Computed values

Task: estimate the r2SCAN+rVV10 result for a Pca2_1 HfO2 (100) slab in vacuum (6 cation layers) (polar along c, 1×2 lateral cell, bare faces, Nb–N co-doping (1 Nb for Hf, 1 N for O) per 51 Å², at the outermost cation layer) (remark: not checked against measurements; the doped film is only metastable).
Answer: E_sol(Nb), monoclinic NbON consumed, monoclinic HfO2 released -0.337 eV per Nb and vacuum-level step change ΔΔE_vac (doped minus undoped, dopant side minus opposite side) -0.29 eV